DFT results

Calculations on orthorhombic Cd2Cs2KMg2RbSb4 (space group Fmm2, no. 42) with HSE06 hybrid DFT yield an average distance from K to its 8 nearest neighbors of 3.673 Å.